Calculated properties

According to GGA-PBEsol, a neutral C interstitial in Ti4SbN2S in P-6m2 (32-atom cell, from the pure elements) has a defect formation enthalpy ΔH_f of 3.4 eV.
At the vdW-DF2 level, a neutral Zn-site vacancy (V_{Zn}) in Zn2Ni9Ti in P4/mmm, no. 123 (48-atom cell, from the pure elements) (remark: doubtful: it includes the strain energy of another functional's geometry) shows a defect formation enthalpy ΔH_f of 0.9 eV.
According to GGA-PBEsol, neutral B at an interstitial site (B_{i}) in Cu4Pd in C2/m, no. 12 (30-atom cell, Pd-rich) has a defect formation enthalpy ΔH_f of 1.3 eV.
According to WC, a neutral Li vacancy in LiLa2SbO6 in P21/c (40-atom cell, from the pure elements) (remark: doubtful: it includes the strain energy of another functional's geometry) has a defect formation enthalpy ΔH_f of 5.6 eV.
According to r²SCAN, a neutral Ca vacancy in CaFeB in P4/nmm (24-atom cell, from the pure elements) has a defect formation enthalpy ΔH_f of 2.2 eV.
According to r2SCAN+D3(BJ), a neutral H-site vacancy (V_{H}) in SrH2S2 in P-3m1, no. 164 (45-atom cell, from the pure elements) has a defect formation enthalpy ΔH_f of 1.7 eV.
At the r²SCAN level, a neutral Pb vacancy (next to 1 S and 5 Se) in Pb7S2Se3Te2 in P-1 (28-atom cell, from the pure elements) shows a defect formation enthalpy ΔH_f of 2.4 eV.
At the r²SCAN level, a neutral Cr-on-Co antisite (Cr_{Co}) in CoMnCrSi in F-43m, no. 216 (32-atom cell, from the pure elements) (remark: doubtful: the cell may not be fully relaxed) shows a defect formation enthalpy ΔH_f of 0.5 eV.
At the vdW-DF-C09 level, a neutral Ag vacancy (site 2 of 3) in Au6Ag5Ge in Immm (36-atom cell, from the pure elements) (remark: doubtful: it includes the strain energy of another functional's geometry) shows a defect formation enthalpy ΔH_f of 1.2 eV.
According to GAM, a neutral Al-on-vanadium antisite (Al_{V}) (next to 6 Al, 4 Cr and 4 V) in Al2Cr2V3 in R-3m, no. 166 (28-atom cell, from the pure elements) (remark: doubtful: it includes the strain energy of another functional's geometry) has a defect formation enthalpy ΔH_f of -0.3 eV.
At the SevenNet-0 (machine-learned potential) level, a neutral N vacancy (site 1 of 3) in Y2Sc3AlN6 in C2 (48-atom cell, from the pure elements) shows a defect formation enthalpy ΔH_f of 3.3 eV.
At the r2SCAN+SOC level, a neutral Sc interstitial (Sc_{i}) in Zr4ScSe8 in R-3m, no. 166 (26-atom cell, from the pure elements) (remark: doubtful: it includes the strain energy of another functional's geometry) shows a defect formation enthalpy ΔH_f of -1.7 eV.
According to MACE-MPA-0 (machine-learned potential), a neutral Zn-on-Co antisite (Zn_{Co}) in Zn2PtCo in P4/mmm, no. 123 (32-atom cell, from the pure elements) has a defect formation enthalpy ΔH_f of -0.5 eV.
At the r²SCAN level, a neutral Mo-on-W antisite (Mo_{W}) (site 3 of 3) in Mo4W5Ta in P4/mmm, no. 123 (40-atom cell, from the pure elements) shows a defect formation enthalpy ΔH_f of 0.0 eV.
At the PET-MAD-S 1.6 (machine-learned potential) level, a neutral Pd vacancy (5-fold site) in La2Pd3InSn4 in P-4m2 (30-atom cell, from the pure elements) shows a defect formation enthalpy ΔH_f of 1.1 eV.
According to r²SCAN, a neutral Sb-site vacancy (V_{Sb}) in FrSbO3 in P-1, no. 2 (30-atom cell, from the pure elements) (remark: doubtful: the cell isn't fully relaxed) has a defect formation enthalpy ΔH_f of 13.1 eV.
At the AM05 level, a neutral In-on-Sb antisite (In_{Sb}) (site 2 of 2) in In4AsSb3 in I-42m, no. 121 (32-atom cell, from the pure elements) (remark: doubtful: it includes the strain energy of another functional's geometry) shows a defect formation enthalpy ΔH_f of 1.0 eV.
At the GGA-PBEsol level, a neutral Sr-site vacancy (V_{Sr}) (site 1 of 2) in InLaSr2Te4 in P2/m, no. 10 (32-atom cell, from the pure elements) (remark: doubtful) shows a defect formation enthalpy ΔH_f of 3.8 eV.
At the r²SCAN level, a neutral Pd-on-Cu antisite (Pd_{Cu}) in CuPdHf4 in P4/mmm, no. 123 (54-atom cell, from the pure elements) shows a defect formation enthalpy ΔH_f of -1.1 eV.
According to r2SCAN+rVV10, a neutral Se vacancy (site 7 of 7) in Ta2W2SSe7 in Pm (24-atom cell, from the pure elements) has a defect formation enthalpy ΔH_f of 3.4 eV.
According to r²SCAN, a neutral Ti vacancy (site 2 of 4) in Ti7CuAl6 in P2/m (28-atom cell, from the pure elements) has a defect formation enthalpy ΔH_f of 2.0 eV.
According to LDA, neutral O at an interstitial site (O_{i}) in Ge3Si7C2 in P3m1, no. 156 (36-atom cell, from the pure elements) (remark: doubtful: it includes the strain energy of another functional's geometry) has a defect formation enthalpy ΔH_f of -3.9 eV.
At the HSE level, a neutral Sb-site vacancy (V_{Sb}) in Ge2BiSbSe5 in Cm, no. 8 (36-atom cell, from the pure elements) (remark: doubtful: it includes the strain energy of another functional's geometry) shows a defect formation enthalpy ΔH_f of 1.6 eV.
According to HSE, a neutral Ga-site vacancy (V_{Ga}) (5-fold site) in Ga2Mg3O6 in R3m, no. 160 (33-atom cell, from the pure elements) (remark: doubtful: it includes the strain energy of another functional's geometry) has a defect formation enthalpy ΔH_f of 10.1 eV.
At the r²SCAN level, neutral Ar at an interstitial site (Ar_{i}) in Zn3Pd5Sr4 in P-6m2, no. 187 (36-atom cell, from the pure elements) shows a defect formation enthalpy ΔH_f of 2.9 eV.
At the SCAN level, a neutral Se interstitial (Se_{i}) in Mo3WSe5Te3 in Pm, no. 6 (24-atom cell, from the pure elements) (remark: doubtful: it includes the strain energy of another functional's geometry) shows a defect formation enthalpy ΔH_f of 2.6 eV.
At the vdW-DF2 level, a neutral H interstitial in Pd2S3 in Pmmn (30-atom cell, Pd-rich) (remark: doubtful: it includes the strain energy of another functional's geometry) shows a defect formation enthalpy ΔH_f of 1.0 eV.
According to GGA-PBEsol, a neutral Fe-on-Mn antisite (Fe_{Mn}) in Al2Rh2FeMnTi2 in P-4m2, no. 115 (32-atom cell, from the pure elements) has a defect formation enthalpy ΔH_f of -0.6 eV.
At the r2SCAN-L level, a neutral Ta-on-Nb antisite (Ta_{Nb}) (6-fold site) in NbTaN2 in P321, no. 150 (36-atom cell, from the pure elements) (remark: doubtful: it includes the strain energy of another functional's geometry) shows a defect formation enthalpy ΔH_f of 0.0 eV.
According to SCAN+rVV10, a neutral Sb-on-Se antisite (Sb_{Se}) (next to 3 Cu) in SnCuSbSe3 in P21/m, no. 11 (24-atom cell, from the pure elements) (remark: doubtful: it includes the strain energy of another functional's geometry) has a defect formation enthalpy ΔH_f of 1.1 eV.
According to MACE-MPA-0 (machine-learned potential), a neutral Al-site vacancy (V_{Al}) (site 1 of 5) in Al7Ag5 in Pm, no. 6 (24-atom cell, Al-rich) has a defect formation enthalpy ΔH_f of 0.5 eV.
According to PET-MAD-S 1.6 (machine-learned potential), a neutral Se-site vacancy (V_{Se}) in a sheet of SnPd5Se2 (32-atom cell, from the pure elements) has a defect formation enthalpy ΔH_f of 1.7 eV.